DFT results

| crystal | space group | system | theory | remark | heat of formation [eV/atom] | experiment |
|---|---|---|---|---|---|---|
| GaAlAsSb | I212121 | - | GGA-PBEsol | - | -0.23 | - |
| defect chalcopyrite CdIn2Se4 | I-4, no. 82 | - | PET-MAD-S 1.6+D3(BJ) (machine-learned potential) | - | -0.73 | - |
| hexagonal Co2Ge | P63/mmc, no. 194 | - | GGA-PBE | doubtful: it includes the strain energy of another functional's geometry | 0.00 | - |
| tin silicide (SnSi9) | I-4m2, no. 119 | - | vdW-DF-cx | doubtful: it includes the strain energy of another functional's geometry | 0.06 | - |
| PdCo3GeSi3 | Pm, no. 6 | - | SevenNet-l3i5 (machine-learned potential) | - | -0.46 | - |
| magnesium zinc oxide (MgZnO2) | P3m1, no. 156 | ordered, space group P3m1, 38% unlike pairs | GGA-PBEsol | - | -2.10 | - |
| HfCrW intermetallic | Imma, no. 74 | - | SevenNet-0 (machine-learned potential) | - | -0.24 | - |
| strontium titanium tantalum oxide (Sr2TiTaO6) | P4/mmm, no. 123 | - | GGA-PBEsol | - | -3.17 | - |
| KScTi2O6 | I-42m | - | GGA-PBE | - | -2.85 | - |
| TaNbW2 | C2/m | C2/m order with 44% unlike pairs | SCAN | doubtful: it includes the strain energy of another functional's geometry | -0.03 | - |
| strontium zirconium hafnium oxide (Sr2ZrHfO6) | Amm2, no. 38 | - | MACE-MPA-0 (machine-learned potential) | - | -3.44 | - |
| HfGeN2 | P4/mmm, no. 123 | - | GGA-PBEsol | - | -0.73 | - |
| Ru4Ge3Sn | R3 | - | AM05 | doubtful: it includes the strain energy of another functional's geometry | -0.18 | - |
| Cs5Cl4I | P4/mmm, no. 123 | - | PET-OMAD-S (machine-learned potential) | - | -1.85 | - |
| potassium lithium bismuth chloride (K2LiBiCl6) | P4/mmm, no. 123 | - | LDA | - | -1.64 | - |
| AlCu intermetallic | Pm-3m, no. 221 | - | r²SCAN | - | -0.17 | AlCu (C2/m): formation enthalpy = -9.8 kcal/mol, or -0.212 eV/atom (298 K) |
| InGaN2 | Cm | - | LDA | doubtful: it includes the strain energy of another functional's geometry | -0.47 | - |
| Fe4Co3Pd intermetallic | P4/mmm, no. 123 | - | PET-OMat-S (machine-learned potential) | - | 0.00 | - |
| ScYOsMg intermetallic | F-43m, no. 216 | - | GGA-PBE | - | -0.12 | - |
| Sb2TaOsO8 | I-4, no. 82 | - | GGA-PBE | - | -1.40 | - |
| MgZnSi2O6 | R3 | - | GGA-PBE | - | -2.37 | - |
| calcium zirconium hafnium oxide (Ca2ZrHfO6) | I4/m, no. 87 | - | r²SCAN | - | -3.56 | - |
| hafnium zirconium tin nitride (Hf2ZrSn3N8) | P1, no. 1 | - | MACE-MPA-0 (machine-learned potential) | - | -0.58 | - |
| Sr5CaSnGeO2 | Amm2 | - | GGA-PBEsol | - | -1.55 | - |